Computed values

Formula	System	Method	Remark	Result
Al(111)-supported Co5 cluster	lowest-energy structure found, unreacted with the surface	r²SCAN+rVV10	this method missed its lab check; rests on an intact structure that is metastable against reacting with the surface; the reference is hcp Co, though this method puts fcc lower	energy per atom relative to the bulk metal 1.00 eV
the reaction N2H4* → NH2NH* + H* on Rh(111) precovered with 4.0 Cl per nm²	1.01 nm² cell	rev-vdW-DF2	not checked against measurements	reaction energy (each species adsorbed separately) 0.04 eV
clean anatase TiO2(101)	Si atom (in C3H9Si; bonded to 3 C, and to O of the surface) of the adsorbed product of the step SiMe3(NMe2) → SiMe3* + NMe2*, at a coverage of 0.86/nm²	HSE06 ΔSCF on r²SCAN+rVV10 geometries	its lab check passed, but had no case like this; the product may have lower forms	core-level Si 2p3/2 binding energy (from the vacuum level of the adsorbate-free surface, calibrated to one measured line) 106.37 eV
gaseous ZrH2F⁻	triplet, anion of: fluorodihydridozirconium	PBE0-D3(BJ)//ωB97X-D3(BJ)	the singlet is spin-contaminated, so the true gap may differ much; a ground state's spin is unsure	electronic energy of the singlet relative to the triplet 0.07 eV
gaseous IrI	name: iridium monoiodide	ωB97X-D3(BJ)	-	zero-point energy 0.014 eV; harmonic wavenumber 230 cm-1
non-crystalline In-Ge oxide with In and Ge in a 5:1 molar ratio	-	r2SCAN	a learned potential made the glass; not checked against measurements	share of linked metal-oxygen polyhedra that share a corner 71 %; share of linked metal-oxygen polyhedra that share an edge 28 %; share of linked metal-oxygen polyhedra that share a face 1 %
Si-O cleavage by OH⁻(aq) in a borosilicate glass model (cluster: Si(OH)3-OB(OH)3⁻)	explicit solvation by 3 further H2O, 1 mol dm⁻³ etchant, by an associative mechanism	r²SCAN-D4/SMD//B3LYP-D4	this method missed its lab check; continuum solvation is poor at so high a charge	Gibbs energy barrier at 25 °C (largest rise from the reactants or any minimum reached first) 63.9 kJ/mol; log10 of the Eyring rate per bond in s⁻¹ (25 °C, 1 mol/L of etchant) 1.6
HF-mediated Si–O bond hydrolysis in Si(OH)3–OSiH3 (SiO2 cluster model) in water	explicit solvation by 3 further H2O, 1 mol dm⁻³ etchant, by an associative mechanism	ωB97M-V/C-PCM//B3LYP-D4	this method missed its lab check; in ωB97M-V/SMD it lies below a neighboring minimum, so is no barrier from that side	Gibbs energy of the second transition state relative to the separated reactants (H transfer, 25 °C) 82.1 kJ/mol; Gibbs energy of the third transition state relative to the separated reactants (H transfer, 25 °C) 89.0 kJ/mol; Gibbs energy of the fourth transition state relative to the separated reactants (Si-O breaks, 25 °C) 78.2 kJ/mol